[DFT (r2SCAN)] Li2O2 in P-62m (remark: signs depend on the cell's orientation): electronic contribution to the electro-optic coefficient r11 = 0.27 pm/V
[r²SCAN and r²SCAN+rVV10] Mg2ZnTe3 in Cc (remark: signs depend on the cell's orientation): electronic contribution to the electro-optic coefficient r33 = 2.79 pm/V, electronic contribution to the electro-optic coefficient r62 = 1.89 pm/V, electronic contribution to the electro-optic coefficient r11 = -1.88 pm/V, electronic contribution to the electro-optic coefficient r21 = 1.90 pm/V, electronic contribution to the electro-optic coefficient r42 = -1.37 pm/V, electronic contribution to the electro-optic coefficient r23 = -1.39 pm/V
[DFT (r2SCAN)] K2HAsO4·6H2O in Cc (remark: signs depend on the cell's orientation): electronic contribution to the electro-optic coefficient r51 = 0.29 pm/V, electronic contribution to the electro-optic coefficient r31 = 0.31 pm/V, electronic contribution to the electro-optic coefficient r33 = 0.05 pm/V, electronic contribution to the electro-optic coefficient r13 = 0.29 pm/V, electronic contribution to the electro-optic coefficient r23 = 0.24 pm/V, electronic contribution to the electro-optic coefficient r53 = 0.31 pm/V
[DFT (r2SCAN)] CaZrO3 in R3c (remark: signs depend on the cell's orientation): electronic contribution to the electro-optic coefficient r33 = 1.51 pm/V, electronic contribution to the electro-optic coefficient r51 = 0.03 pm/V, electronic contribution to the electro-optic coefficient r13 = 0.03 pm/V, electronic contribution to the electro-optic coefficient r22 = -0.38 pm/V
[r²SCAN and r²SCAN+rVV10] CdS in R3m (remark: signs depend on the cell's orientation): electronic contribution to the electro-optic coefficient r33 = -1.89 pm/V, electronic contribution to the electro-optic coefficient r13 = 1.00 pm/V, electronic contribution to the electro-optic coefficient r51 = 0.99 pm/V, electronic contribution to the electro-optic coefficient r22 = -0.56 pm/V
[DFT (r2SCAN)] Sr7CaPd2O12 in R32 (remark: signs depend on the cell's orientation): electronic contribution to the electro-optic coefficient r11 = -0.12 pm/V, electronic contribution to the electro-optic coefficient r41 = 0.00 pm/V
[r²SCAN and r²SCAN+rVV10] AgGaGeSe4 in I-4 (remark: signs depend on the cell's orientation): electronic contribution to the electro-optic coefficient r41 = 3.64 pm/V, electronic contribution to the electro-optic coefficient r63 = 3.70 pm/V, electronic contribution to the electro-optic coefficient r51 = -0.50 pm/V, electronic contribution to the electro-optic coefficient r13 = -0.50 pm/V
[DFT (r2SCAN)] BeGeN2 in Pna21 (remark: signs depend on the cell's orientation): electronic contribution to the electro-optic coefficient r33 = -0.49 pm/V, electronic contribution to the electro-optic coefficient r13 = 0.34 pm/V, electronic contribution to the electro-optic coefficient r23 = 0.33 pm/V, electronic contribution to the electro-optic coefficient r42 = 0.31 pm/V, electronic contribution to the electro-optic coefficient r51 = 0.33 pm/V
[DFT (r2SCAN)] CuAu-I GaAlAs2 (remark: signs depend on the cell's orientation): electronic contribution to the electro-optic coefficient r13 = 2.38 pm/V, electronic contribution to the electro-optic coefficient r51 = 2.38 pm/V
[DFT (r2SCAN)] Zn4Se3S in P-43m (remark: signs depend on the cell's orientation): electronic contribution to the electro-optic coefficient r41 = 1.98 pm/V
[DFT (r2SCAN)] Cu2Ga2SeS3 in C2 (remark: signs depend on the cell's orientation): electronic contribution to the electro-optic coefficient r43 = -1.41 pm/V, electronic contribution to the electro-optic coefficient r32 = -1.39 pm/V, electronic contribution to the electro-optic coefficient r63 = -1.03 pm/V, electronic contribution to the electro-optic coefficient r52 = -1.02 pm/V, electronic contribution to the electro-optic coefficient r41 = -1.02 pm/V, electronic contribution to the electro-optic coefficient r12 = 0.62 pm/V
[DFT (r2SCAN)] Hg2CdZnS4 in I-42m (remark: signs depend on the cell's orientation): electronic contribution to the electro-optic coefficient r41 = 3.74 pm/V, electronic contribution to the electro-optic coefficient r63 = 3.65 pm/V
[r²SCAN and r²SCAN+rVV10] Ag2SiTe3 in Cc (remark: signs depend on the cell's orientation): electronic contribution to the electro-optic coefficient r11 = -6.95 pm/V, electronic contribution to the electro-optic coefficient r42 = -7.63 pm/V, electronic contribution to the electro-optic coefficient r62 = 7.92 pm/V, electronic contribution to the electro-optic coefficient r23 = -8.42 pm/V, electronic contribution to the electro-optic coefficient r21 = 7.64 pm/V, electronic contribution to the electro-optic coefficient r13 = -5.10 pm/V
[DFT (r2SCAN)] hexagonal LiZnSb (remark: signs depend on the cell's orientation): electronic contribution to the electro-optic coefficient r33 = 7.05 pm/V, electronic contribution to the electro-optic coefficient r13 = -0.87 pm/V, electronic contribution to the electro-optic coefficient r51 = -0.80 pm/V
[DFT (r2SCAN)] wurtzite LaN in P63mc (remark: signs depend on the cell's orientation): electronic contribution to the electro-optic coefficient r33 = -3.35 pm/V, electronic contribution to the electro-optic coefficient r13 = 1.27 pm/V, electronic contribution to the electro-optic coefficient r51 = 1.31 pm/V
[r²SCAN and r²SCAN+rVV10] AlSiAsS in P3m1 (remark: signs depend on the cell's orientation): electronic contribution to the electro-optic coefficient r33 = 2.40 pm/V, electronic contribution to the electro-optic coefficient r51 = -0.82 pm/V, electronic contribution to the electro-optic coefficient r22 = -0.88 pm/V, electronic contribution to the electro-optic coefficient r13 = -0.53 pm/V
[DFT (r2SCAN)] SrAg2SnS4 in I222 (remark: signs depend on the cell's orientation): electronic contribution to the electro-optic coefficient r52 = -0.58 pm/V, electronic contribution to the electro-optic coefficient r41 = -0.61 pm/V, electronic contribution to the electro-optic coefficient r63 = -0.49 pm/V
[DFT (r2SCAN)] aluminate sodalite Sr4Al6O12Se (remark: signs depend on the cell's orientation): electronic contribution to the electro-optic coefficient r41 = 0.48 pm/V
[DFT (r2SCAN)] ZnAlON in Pca21 (remark: signs depend on the cell's orientation): electronic contribution to the electro-optic coefficient r33 = 0.02 pm/V, electronic contribution to the electro-optic coefficient r51 = 0.08 pm/V, electronic contribution to the electro-optic coefficient r13 = 0.08 pm/V, electronic contribution to the electro-optic coefficient r23 = 0.30 pm/V, electronic contribution to the electro-optic coefficient r42 = 0.25 pm/V
[r²SCAN and r²SCAN+rVV10] AsTeS2 in P1 (remark: signs depend on the cell's orientation): electronic contribution to the electro-optic coefficient r22 = 2.59 pm/V, electronic contribution to the electro-optic coefficient r33 = 1.70 pm/V, electronic contribution to the electro-optic coefficient r62 = 0.13 pm/V, electronic contribution to the electro-optic coefficient r42 = 1.40 pm/V, electronic contribution to the electro-optic coefficient r23 = 1.06 pm/V, electronic contribution to the electro-optic coefficient r12 = 0.26 pm/V
[DFT (r2SCAN)] Nb3O7F in Cm (remark: signs depend on the cell's orientation): electronic contribution to the electro-optic coefficient r33 = 1.72 pm/V, electronic contribution to the electro-optic coefficient r51 = 0.56 pm/V, electronic contribution to the electro-optic coefficient r13 = 0.63 pm/V, electronic contribution to the electro-optic coefficient r42 = 0.12 pm/V, electronic contribution to the electro-optic coefficient r23 = 0.14 pm/V, electronic contribution to the electro-optic coefficient r11 = 0.01 pm/V
[r²SCAN and r²SCAN+rVV10] AgIn3Se5 in P1 (remark: signs depend on the cell's orientation): electronic contribution to the electro-optic coefficient r62 = -3.24 pm/V, electronic contribution to the electro-optic coefficient r21 = -3.15 pm/V, electronic contribution to the electro-optic coefficient r53 = 2.37 pm/V, electronic contribution to the electro-optic coefficient r41 = 2.85 pm/V, electronic contribution to the electro-optic coefficient r63 = 2.81 pm/V, electronic contribution to the electro-optic coefficient r31 = 2.46 pm/V
[DFT (r2SCAN)] wurtz-stannite AgCd2GaS4 (remark: signs depend on the cell's orientation): electronic contribution to the electro-optic coefficient r33 = 1.58 pm/V, electronic contribution to the electro-optic coefficient r23 = -0.79 pm/V, electronic contribution to the electro-optic coefficient r13 = -0.78 pm/V, electronic contribution to the electro-optic coefficient r42 = -0.77 pm/V, electronic contribution to the electro-optic coefficient r51 = -0.77 pm/V
[DFT (r2SCAN)] CaIn2SnO6 in R3 (remark: signs depend on the cell's orientation): electronic contribution to the electro-optic coefficient r33 = 0.37 pm/V, electronic contribution to the electro-optic coefficient r13 = 0.15 pm/V, electronic contribution to the electro-optic coefficient r11 = -0.27 pm/V, electronic contribution to the electro-optic coefficient r51 = 0.16 pm/V, electronic contribution to the electro-optic coefficient r41 = 0.00 pm/V, electronic contribution to the electro-optic coefficient r22 = -0.06 pm/V